DFT results

vdW-DF-C09 run on La2Ni2Ga [C2/c], (010) surface, 8.2 Å film finished: DOS within ~0.2 eV of E_F = 0.815 states/eV per atom
HSEsol run on SrLa2Cu6(10-10) surface [P6/mmm, No. 191], slab thickness = 6.4 Å finished: DOS within ~0.2 eV of E_F = 0.648 states/eV per atom
DFT-PBEsol run on Mg3Zr2(10-11) surface [R-3m, No. 166], slab thickness = 11.0 Å finished: DOS within ~0.2 eV of E_F = 0.845 states/eV per atom
DFT-HSE06 run on UTcC2 [Pnma], (001) surface, 11.0 Å film finished: DOS within ~0.2 eV of E_F = 0.627 states/eV per atom
optB88-vdW run on Zr2TiN2(100) surface [C2/m, No. 12], slab thickness = 9.2 Å finished: DOS within ~0.2 eV of E_F = 0.851 states/eV per atom
DFT-r2SCAN run on Ge3Si2C [I-4m2, No. 119] finished: DOS within ~0.2 eV of E_F = 0.024 states/eV per atom
DFT-HSE06 run on Hf2Ta3, (001) slab, ~9 Å slab cut parallel to {433} of the cubic parent structure, with Sc occupying the outermost Hf sites finished: DOS within ~0.2 eV of E_F = 0.795 states/eV per atom
DFT-r2SCAN run on delta-Pd2Al3(11-20) surface, slab thickness = 8.4 Å (remark: doubtful: the k-mesh, or the interpolation on it, may be too coarse) finished: DOS within ~0.2 eV of E_F = 0.362 states/eV per atom
r2SCAN+SOC run on LaAu4(001) surface [I4/mmm, No. 139], slab thickness = 4.8 Å (remark: doubtful) finished: DOS within ~0.2 eV of E_F = 0.444 states/eV per atom
DFT-PBEsol run on anti-rutile Ti2N finished: DOS within ~0.2 eV of E_F = 0.476 states/eV per atom
DFT-PBEsol run on Rh5Ni(110) surface [P4/mmm, No. 123], slab thickness = 7.5 Å finished: DOS within ~0.2 eV of E_F = 2.041 states/eV per atom
DFT-PBEsol run on TiTa2Nb2(110) surface [C2/m, No. 12], slab thickness = 8.7 Å finished: DOS within ~0.2 eV of E_F = 1.461 states/eV per atom
HSEsol run on Fe2Co3Ni2, (100) slab, thickness ≈ 8 Å, indices referred to the ordered cell finished: DOS within ~0.2 eV of E_F = 0.359 states/eV per atom, spin polarization near the Fermi level = -25.32 %, maximum atom-resolved spin moment = 3.360 Bohr magnetons
DFT-PBEsol run on TiW2NbO8, (010) film, about 10 Å thick (on the ordered crystal's own axes), with Se for the outermost O finished: DOS within ~0.2 eV of E_F = 0.502 states/eV per atom
vdW-DF3-opt1 run on Sc3AuIn2 [P4/mmm, No. 123] finished: DOS within ~0.2 eV of E_F = 0.836 states/eV per atom
BEEF-vdW run on Zr6MoAg [C2/m, No. 12] finished: DOS within ~0.2 eV of E_F = 1.070 states/eV per atom